formula	case	theory	result
intermediate in the aqueous cleavage of the Si-H bond of SiH(GeH3)(OH)-H (a cluster model of SiGe) by HF2⁻	3 further explicit waters, etchant at 1 mol/L, associative path; at this point: adduct	B3LYP-D4/C-PCM	Si-H bond distance (bond to the leaving group) 1.485 angstrom; new Si–F bond length 1.833 angstrom; angle between the newly bound group and the leaving group at the reaction center 88 degrees
the first transition state in the aqueous cleavage of the Si-H bond of SiH2(NH2)-H (a cluster model of hydrogen-rich nitride or polysilazane) by HF2⁻	3 further explicit waters, etchant at 1 mol/L, associative path; at this point: Si-F forms	B3LYP-D4/C-PCM	Si-H bond distance (bond to the leaving group) 1.503 angstrom; modulus of the imaginary frequency ω_i 99 1/cm; d(Si–F) of the forming bond 2.232 angstrom; forming bond–leaving group bond angle 176 degrees
gas-phase ligand-exchange reaction SiH(CH3)3 + GeH4 → SiH2(CH3)2 + GeH3CH3	-	ωB97X-D3(BJ)	newly formed Si–H bond distance in product 1 1.49 angstrom; first-product Mayer bond order for the newly created Si–H bond 0.95; q_Hirshfeld(Si) in product 1 0.34 e; length of the new germanium–carbon bond in the second reaction product 1.95 angstrom; Ge–C Mayer bond order in the second product (new bond) 1.06; Ge Hirshfeld charge (product 2) 0.28 e
second transition state in the aqueous oxidation of the Si-H bond of SiH(GeH3)2-H (a cluster model of SiGe) by ClO⁻	3 further explicit waters, etchant at 1 mol/L, multistep oxidation; at this point: H-O forms, Si-H breaks and O-Cl breaks	B3LYP-D4/C-PCM	Si-H bond distance (bond to the leaving group) 1.569 angstrom; modulus of the imaginary frequency ω_i 475 1/cm
the gas-phase ligand exchange SiH(OCH3)3 + AlH3 → SiH2(OCH3)2 + AlH2(CH3O)	-	ωB97X-D3(BJ)	newly formed Si–H bond distance in product 1 1.48 angstrom; first-product Mayer bond order for the newly created Si–H bond 0.95; q_Hirshfeld(Si) in product 1 0.44 e; length of the new aluminum–oxygen bond in the second reaction product 1.69 angstrom; Al–O Mayer bond order in the second product (new bond) 1.17; Al Hirshfeld charge (product 2) 0.56 e
the intermediate in the aqueous oxidation of the Si-H bond of Si(SiH3)(OH)2-H (a cluster model of silicon) by peracetic acid	3 further explicit waters, etchant at 1 mol/L, multistep oxidation; at this point: adduct	B3LYP-D4/C-PCM	Si-H bond distance (bond to the leaving group) 1.488 angstrom
vapor-phase conversion of SiH(CH3)2(N(CH3)2) to Si(CH3)3(N(CH3)2) through ligand exchange with Al(CH3)3 (coproduct AlH(CH3)2)	-	ωB97X-D3(BJ)	d(Si-H) for the reacting bond of reactant 1 1.49 angstrom; Mayer bond order of the reacting Si-H bond in the first reactant 0.94; Hirshfeld charge of Si in the first reactant 0.39 e; internuclear distance of the reacting Al–C bond in the second reactant 1.96 angstrom; Mayer bond order in reactant 2 of the Al–C bond involved in the reaction 1.05; Hirshfeld partial charge on the Al atom of the second reactant 0.59 e
the gas-phase reaction MoH2Cp2 + SiCl(OSiH3)3 → MoHCp2Cl + SiH(OSiH3)3	second reactant: a molecular model of a chloride; surface modeled: silica	ωB97X-D3(BJ)	length of the new silicon–hydrogen bond in the second reaction product 1.47 angstrom; Si–H Mayer bond order in the second product (new bond) 0.97; Hirshfeld (stockholder) charge on the reaction-centre Si of the second product 0.56 e
the second transition state in the aqueous cleavage of the Si-H bond of Si(OSiH3)(SiH3)2-H (a cluster model of silicon's native oxide) by water (helped by H3PO4)	3 further explicit waters, etchant at 1 mol/L, associative path; at this point: 2 H transfers	B3LYP-D4/C-PCM	Si-H bond distance (bond to the leaving group) 1.563 angstrom; modulus of the imaginary frequency ω_i 477 1/cm
the gas-phase protolysis SiH2I2 + PH3 → PH2SiHI2 + H2	-	ωB97X-D3(BJ)	d(Si-H) for the reacting bond of reactant 1 1.48 angstrom; Mayer bond order of the reacting Si-H bond in the first reactant 0.94; Hirshfeld charge of Si in the first reactant 0.24 e; internuclear distance of the reacting H–P bond in the second reactant 1.42 angstrom; Mayer bond order in reactant 2 of the H–P bond involved in the reaction 0.98
TS of the ligand exchange SiH3N(CH3)2(g) + SiCl(CH3)3(g) → SiH2ClN(CH3)2(g) + SiH(CH3)3(g)	singlet pathway	ωB97X-D3(BJ)	distance between the Si and H atoms of the bond being broken 1.58 angstrom; MBO(Si–H) for the breaking bond 0.49; distance between the Si and Cl atoms of the bond being broken 2.54 angstrom; MBO(Si–Cl) for the breaking bond 0.47; bond-forming Si···Cl distance 2.58 angstrom; Mayer bond order (MBO) of the Si–Cl bond being formed 0.42
intermediate in the aqueous cleavage of the Si-H bond of Si(SiH3)2F-H (a cluster model of silicon) by acid hydrolysis with H3O⁺	3 further explicit waters, etchant at 1 mol/L, associative path; at this point: adduct	B3LYP-D4/C-PCM	Si-H bond distance (bond to the leaving group) 1.477 angstrom; new Si–O bond length 2.337 angstrom; angle between the newly bound group and the leaving group at the reaction center 78 degrees
intermediate in the aqueous oxidation of the Si-H bond of SiH2(NH2)-H (a cluster model of hydrogen-rich nitride or polysilazane) by peracetic acid	3 further explicit waters, etchant at 1 mol/L, multistep oxidation; at this point: adduct	B3LYP-D4/C-PCM	Si-H bond distance (bond to the leaving group) 1.481 angstrom; new Si–O bond length 1.839 angstrom; angle between the newly bound group and the leaving group at the reaction center 95 degrees
gas-phase formation of SiHBrI2 and H2 from SiH2I2 and HBr by protonolysis	-	ωB97X-D3(BJ)	d(Si-H) for the reacting bond of reactant 1 1.48 angstrom; Mayer bond order of the reacting Si-H bond in the first reactant 0.94; Hirshfeld charge of Si in the first reactant 0.24 e; internuclear distance of the reacting H–Br bond in the second reactant 1.42 angstrom; Mayer bond order in reactant 2 of the H–Br bond involved in the reaction 0.99
transition state of the gas-phase silylation NbH3Cp2 + Si2H6 → NbH2(SiH3)Cp2 + SiH4	singlet pathway	ωB97X-D3(BJ)	bond-forming Si···H distance 1.83 angstrom; Mayer bond order (MBO) of the Si–H bond being formed 0.26
the fourth transition state in the aqueous oxidation of the Si-H bond of SiF3-H by H2O2 with F⁻	3 further explicit waters, etchant at 1 mol/L, its parts already together, multistep oxidation; at this point: Si-F forms and H transfer	B3LYP-D4/C-PCM	Si-H bond distance (bond to the leaving group) 1.481 angstrom; modulus of the imaginary frequency ω_i 185 1/cm; d(Si–F) of the forming bond 2.241 angstrom; forming bond–leaving group bond angle 81 degrees
the intermediate in the aqueous oxidation of the Si-H bond of Si(GeH3)3-H (a cluster model of SiGe) by H2O2 with F⁻	3 further explicit waters, etchant at 1 mol/L, its parts already together, multistep oxidation; at this point: adduct	B3LYP-D4/C-PCM	Si-H bond distance (bond to the leaving group) 1.487 angstrom; new Si–F bond length 1.877 angstrom; angle between the newly bound group and the leaving group at the reaction center 87 degrees
the first transition state in the aqueous cleavage of the Si-H bond of Si(SiH3)2F-H (a cluster model of silicon) by water (helped by H3PO4)	3 further explicit waters, etchant at 1 mol/L, associative path; at this point: Si-O forms	B3LYP-D4/C-PCM	Si-H bond distance (bond to the leaving group) 1.518 angstrom; modulus of the imaginary frequency ω_i 100 1/cm; d(Si–O) of the forming bond 1.965 angstrom; forming bond–leaving group bond angle 80 degrees